Calculated properties

PBEsol ΔSCF on r²SCAN+rVV10 geometries gives a C atom (in C8H21HfN2O2; bonded to 2 H, N and C; one of 2 alike) of the adsorbed product of the step O-Hf(NEtMe)3* + glycol → O-Hf(NEtMe)2(OCH2CH2OH)* + HNEtMe (earlier: Hf(NEtMe)4 binds at O-H and loses NEtMe as HNEtMe) on α-cristobalite SiO2(101) with 4.9 single silanols per nm² (coverage 0.61 per nm²) (remark: not checked against measurements; the product may have lower forms) a C 1s chemical shift referenced to the carbon atom bonded to 2 H, N and C in the free tetrakis(ethylmethylamido)hafnium molecule of -0.01 eV.
PBEsol ΔSCF on r²SCAN+rVV10 geometries predicts that a C atom (bonded to 3 H and Zn; one of 2 alike) of intact adsorbed ZnMe2 on hydroxyl-terminated α-Al₂O₃(0001) at a bridging OH coverage of 15.3 nm⁻² (coverage 0.73 × 10¹⁴ cm⁻²) (remark: not checked against measurements) has a core-level C 1s binding-energy shift (relative to C bonded to 3 H and Zn in gaseous ZnMe2) of -1.64 eV.
PBEsol ΔSCF on r²SCAN+rVV10 geometries predicts that a C atom (in CO; bonded to O, and to Ru of the surface) of reacted COS (split into CO (on Ru) and S (on Ru)) on Ru(0001) slab with an ordered (2×2) overlayer of O adatoms in threefold hcp positions (¼ monolayer) (coverage 0.99 × 10¹⁴ cm⁻²) (remark: not checked against measurements; other products may be lower) has a binding-energy shift ΔE_b of the C 1s photoemission peak after adding the work function of the surface without adsorbates, taking C attached to O and S in gas-phase COS as zero of -4.28 eV.